Calculated properties

According to PBEsol+DMFT, Y2MnIr4As3 (space group P-4m2, #115) (remark: not the ground state) has a largest persistent d-electron local moment in the paramagnet of 2.816 μB and a maximum instantaneous local moment of a d shell of 3.144 μB.